DFT results

FePd2Pt (Pmmm), +1.6% uniaxial strain along [010], other dimensions held by SevenNet-l3i5 (machine-learned potential) -> energy relative to the unstrained structure 2.693 meV atom⁻¹, uniaxial tensile stress (negative in compression) 3.674 GPa
Au2PbPSb (Amm2), +4.5% biaxial strain in the (001) plane by SevenNet-l3i5 (machine-learned potential) -> energy relative to the unstrained structure 3.881 meV atom⁻¹, direction-averaged in-plane stress σip (positive for tension) 0.464 GPa
Au3CuSn4 (P-3m1), +2.4% uniaxial strain along [1-100], other dimensions held by PET-MAD-S 1.6 (machine-learned potential) -> energy relative to the unstrained structure 4.009 meV atom⁻¹, uniaxial tensile stress (negative in compression) 2.384 GPa
ZB InAs, +2.4% biaxial strain in the (111) plane, other dimensions held by PW91 (remark: doubtful: it includes the strain energy of another functional's geometry) -> energy relative to the unstrained structure -6.167 meV atom⁻¹
Ag2PdO2 (Immm), +0.75% shear strain between [010] and [001] by DFT-PBEsol -> energy relative to the unstrained structure -0.019 meV atom⁻¹, shear stress σs -0.010 GPa
orthorhombic LaScO3, +2% biaxial strain in the (001) plane by PET-OMat-S (machine-learned potential) -> energy relative to the unstrained structure 8.165 meV atom⁻¹, direction-averaged in-plane stress σip (positive for tension) 4.530 GPa
In6WO12 (R-3), +1% uniaxial strain along [11-20] by DFT-PBEsol -> energy relative to the unstrained structure 0.467 meV atom⁻¹, uniaxial tensile stress (negative in compression) 1.485 GPa
Ga2AlAs3 (P3m1), +0.8% biaxial strain in the (0001) plane by GFN1-xTB (tight binding) -> energy relative to the unstrained structure 1.058 meV atom⁻¹, direction-averaged in-plane stress σip (positive for tension) 0.893 GPa
Hf2NbO6 (P-3m1), +3% biaxial strain in the (0001) plane, other dimensions held by DFT-r2SCAN (remark: doubtful) -> energy relative to the unstrained structure 32.31 meV atom⁻¹
ordered Hg0.5Zn0.5Se (P3m1), +2% uniaxial strain along [0001], other dimensions held by DFT-PBEsol -> energy relative to the unstrained structure 3.123 meV atom⁻¹, uniaxial tensile stress (negative in compression) 2.034 GPa
GaAlO3 (R3c), -2% uniaxial strain along [0001] by DFT-PBEsol -> energy relative to the unstrained structure 3.998 meV atom⁻¹, uniaxial tensile stress (negative in compression) -6.662 GPa
CsAlO2 (Fd-3m), +1% biaxial strain in the (001) plane by DFT-PBEsol -> energy relative to the unstrained structure 0.969 meV atom⁻¹, direction-averaged in-plane stress σip (positive for tension) 1.028 GPa
stannite-type Cu2CdSiTe4, +0.8% uniaxial strain along [110] by DFT-PBEsol -> energy relative to the unstrained structure 0.248 meV atom⁻¹
GeSi3O8 (C2/m), +1% biaxial strain in the (010) plane by rigid-ion Morse (force field) -> energy relative to the unstrained structure 2.134 meV atom⁻¹, direction-averaged in-plane stress σip (positive for tension) 3.850 GPa
MoCu5 (R-3c), -1.5% biaxial strain in the (0001) plane by EAM (force field) -> energy relative to the unstrained structure 3.263 meV atom⁻¹, direction-averaged in-plane stress σip (positive for tension) -2.994 GPa
8H-ZnS, +1.5% uniaxial strain along [0001] by DFT-PBE -> energy relative to the unstrained structure 1.426 meV atom⁻¹, uniaxial tensile stress (negative in compression) 1.715 GPa